Simulation summary

Within r²SCAN, a tetragonal Mg2SmSi2(111) slab (P4/mmm) is found to have a surface energy of 0.96 J/m2.

Within r²SCAN, the (111) surface of MgPd2Zn (Fm-3m) is found to have a surface energy of 1.47 J/m2.

Within GGA-PBE, a cubic NiY(210) slab (Pm-3m) (NM calculation) is found to have a surface energy of 1.29 J/m2.

Within r2SCAN+rVV10, the (110) surface of Ba2InSbSe5 (Cmc21) is found to have a surface energy of 0.59 J/m2.